Computed values

At the hybrid DFT (HSE06) level, Mg$_2$Ge$_2$PSbAs$_2$ in #5 shows a mean distance from As to its 4 nearest neighbours of 2.539 Å and a mean distance from Sb to its 4 nearest neighbours of 2.706 Å.

At the DFT (r2SCAN) level, Zn$_4$As$_7$P in #1 shows a mean distance from As to its 4 nearest neighbours of 2.437 Å.

According to DFT (r2SCAN), In$_2$AsPS$_4$Se$_4$ in #5 has a mean distance from As to its 4 nearest neighbours of 2.253 Å.

At the DFT (r2SCAN) level, Li$_2$Cu$_2$In$_8$As$_3$PS$_8$ in #6 shows a mean distance from As to its 4 nearest neighbours of 2.599 Å and a mean distance from P to its 4 nearest neighbours of 2.532 Å.